According to r²SCAN+D3(BJ)-ATM, the (010) surface plane of calcium lanthanum tantalum oxide (Ca2LaTaO6) [C2/m, monoclinic] (8.8 Å film) (remark: doubtful: the cells may differ in a second way, such as a distortion that only some of them made, so their differences needn't come from the stated change) has a conduction band minimum below the vacuum level of 3.46 eV.
According to HISS, a 2D sheet of YSiTe3 [P-31m, trigonal] (2 layers) has a conduction band minimum below the vacuum level of 4.59 eV.
At the r²SCAN level, the (010) Sn3HgSbP surface [P21/m, monoclinic] (4.0 Å film) shows a conduction band minimum below the vacuum level of 4.32 eV.
At the HSE06 level, the (111) surface plane of rubidium palladium fluoride (Rb2PdF6) [Fm-3m, cubic] (19.8 Å film) shows a conduction band minimum below the vacuum level of 3.91 eV.
According to HSE06, a sheet of LiSnBr3 [Cmc21] (1 layer) has a conduction band minimum below the vacuum level of 3.37 eV.
At the HSE12 level, the (010) In2PAs surface [Cm, monoclinic] (10.6 Å film) shows a conduction band minimum below the vacuum level of 3.80 eV.
According to rVV10, a 2D sheet of lithium thallium chloride (LiTlCl4) [C2/m, monoclinic] (2 layers) has a conduction band minimum below the vacuum level of 6.23 eV.
According to LDA, a 2D sheet of W2Se3Te [P2/m, monoclinic] (1 layer) (remark: doubtful) has a conduction band minimum below the vacuum level of 4.05 eV.
At the LDA level, the (110) surface plane of rubidium lithium aluminum hydride (Rb2LiAlH6) [Fm-3m, cubic] (11.3 Å film) shows a conduction band minimum below the vacuum level of 2.17 eV.
According to r²SCAN, the (010) SnCsFBr2 surface [P21/m, monoclinic] (8.7 Å film) (remark: doubtful: the cells may differ in a second way, such as a distortion that only some of them made, so their differences needn't come from the stated change) has a conduction band minimum below the vacuum level of 2.32 eV.
According to PBEsol, the (100) Zn6S5Se surface [C2, monoclinic] (5.7 Å film) has a conduction band minimum below the vacuum level of 3.71 eV.
At the PBEsol level, the (100) surface of CuGa2AsTe2 [I-4m2] (8.3 Å film) shows a conduction band minimum below the vacuum level of 4.07 eV.